DFT results

| formula | space group | case | functional | remark | result |
|---|---|---|---|---|---|
| Al1 Au1 Ta1 | P4/nmm | (001) surface plane, thickness t = 8.7 Å | LDA | - | mean density of states in a window of roughly ±0.2 eV centred on EF 0.446 states/eV per atom |
| Hf2 Si2 W1 | P4/mbm | (100) surface plane, thickness t = 16.5 Å | PBEsol | - | mean density of states in a window of roughly ±0.2 eV centred on EF 0.581 states/eV per atom |
| Cu1 Ni2 Zr1 | I4/mmm | (100) surface plane, thickness t = 5.7 Å | BEEF-vdW | - | calculated VBM–CBM gap 0.00 eV |
| aluminum selenide | I41md | indium substituting for aluminum, site fraction 1/16 | PBEsol | - | substitutional energy 0.84 eV |
| Ag1 Ca2 Cu3 P4 | P-4m2 | - | PBEsol+D3(BJ) | - | ΔHf -0.57 eV per atom |
| Al4 S5 Te1 | Imm2 | - | HSE06 | - | calculated VBM–CBM gap 3.52 eV |
| Ge2 Pd2 Pt1 | Cmc21 | (100) surface plane, thickness t = 3.8 Å | PBEsol | - | surface formation energy 1.38 J/m2 |
| Hf4Se | I-42d | (100) surface, 8.2 Å film | PBEsol | - | mean density of states in a window of roughly ±0.2 eV centred on EF 1.200 states/eV per atom |
| Al1 Ru3 Sc2 | Cmmm | (100) surface plane, thickness t = 4.3 Å | PET-MAD-S 1.6 (machine-learned potential) | - | surface formation energy 2.19 J/m2 |
| Co2 Ge1 Ni2 Si3 | Pm | platinum substituting for cobalt (10-fold site), site fraction 1/8 | r2SCAN | - | mean density of states in a window of roughly ±0.4 eV centred on EF 0.304 states/eV per atom |
| Cd1 Hg3 Se4 | I-42m | arsenic substituting for selenium, site fraction 1/16 | B3LYP | doubtful | net spin magnetisation per cell 2.999 μB; largest local magnetic moment (spin contribution) 0.302 μB |
| Ge1 Hf2 O8 Sn1 | Pmmm | neutral oxygen monovacancy (site 1 of 6), 24-atom host supercell | HSE06@PBE | - | calculated largest Eg near the Fermi energy 3.087 eV; calculated energy separation between the highest filled and lowest empty states 3.087 eV |
| S5 Ta1 Te3 W3 | Pm | neutral tantalum-on-tellurium antisite (site 2 of 3), 24-atom host supercell | r²SCAN+rVV10 | - | mean density of states in a window of roughly ±0.4 eV centred on EF 0.157 states/eV per atom |
| Cd3 Mg3 O8 Zn2 | Amm2 | neutral cadmium monovacancy (site 1 of 2), 32-atom simulation cell, with respect to the elemental phases | HSE06 | doubtful: it includes the strain energy of another functional's geometry | defect formation enthalpy ΔHf 4.70 eV |
| Ga1 In7 Se8 | - | neutral selenium monovacancy (site 1 of 4) in a sheet, 32-atom host supercell | r2SCAN | - | geometric thickness (center to center of the outermost atoms) 5.457 Å; mean radial shift ⟨Δr⟩ of the defect's first neighbours (negative if inward) -0.151 Å; max. displacement of host atoms 0.419 Å |
| Lu1 P5 Y4 | I4/m | - | HSE06 | doubtful: it includes the strain energy of another functional's geometry | ΔHf -1.83 eV per atom |
| BaRhPdSb2 | P4/nmm | (100) surface, 9.4 Å film | PBEsol+DMFT | - | largest long-lived d-shell local moment in the paramagnetic state 0.098 μB; largest equal-time local magnetic moment of any d shell 1.166 μB; quasiparticle mass enhancement factor m*/mb 1.057 |
| Co1 Cr2 Se4 | C2/m | (001) surface plane, thickness t = 16.3 Å | SOGGA | - | total magnetic moment per atom 0.96 μB/atom |
| Mo1 Ru2 | C2/m | (110) surface plane, thickness t = 10.5 Å | r²SCAN+SOC | - | mean density of states in a window of roughly ±0.2 eV centred on EF 0.938 states/eV per atom |
| As3 Be2 Ge2 P1 | C2 | - | LDA | - | electron effective mass 0.30 mₑ |
| RhAuCuZn | F-43m | neutral Au-on-Cu antisite, 32-atom cell, from the pure elements | r²SCAN+D3(BJ) | - | defect formation enthalpy ΔHf 0.73 eV |
| BiPO4 | Cmcm | (100) surface, 3.5 Å film | HSEsol | - | valence band maximum below the vacuum level 8.32 eV |
| Br5 Cl1 Rb2 Zr1 | I4mm | selenium substituting for chlorine, site fraction 1/4 | LDA | doubtful: it includes the strain energy of another functional's geometry | substitutional energy 3.29 eV |
| Pd12 W1 | Im-3 | (001) surface plane, thickness t = 11.0 Å | r²SCAN+SOC | doubtful: it includes the strain energy of another functional's geometry | surface formation energy 1.83 J/m2 |
| Au1 Cu5 Pt2 | I4/mmm | - | r2SCAN | - | ΔHf -0.12 eV per atom |
| C2 V3 | Cmcm | iron substituting for vanadium (4-fold site), site fraction 1/18 | PET-OMat-S (machine-learned potential) | - | substitutional energy 1.22 eV |
| Al2 Cu2 Pd2 Ti1 Zr1 | P-4m2 | neutral titanium-on-zirconium antisite, 32-atom simulation cell, with respect to the elemental phases | HSE06 | doubtful: it includes the strain energy of another functional's geometry | defect formation enthalpy ΔHf 0.36 eV |
| InPS2Se2 | C2 | (100) surface, 14.7 Å film | HSE06 | - | calculated VBM–CBM gap 2.52 eV |
| Ta4VGe3 | C2/c | neutral Ge vacancy (next to 2 Ge and 8 Ta), 32-atom cell, from the pure elements | PBEsol | - | defect formation enthalpy ΔHf 1.77 eV |
| Ge2 In1 O7 Sc1 | C2 | yttrium substituting for scandium, site fraction 1/4 | SevenNet-l3i5 (machine-learned potential) | - | substitutional energy -0.37 eV |
| Ge4 Ni1 Pt5 | Amm2 | (010) surface plane, thickness t = 5.2 Å | PBEsol | doubtful | mean density of states in a window of roughly ±0.2 eV centred on EF 0.532 states/eV per atom |
| hcp Ru | P63/mmc | (10-11) surface, 4.1 Å film | EAM (force field) | - | surface formation energy 2.99 J/m2 |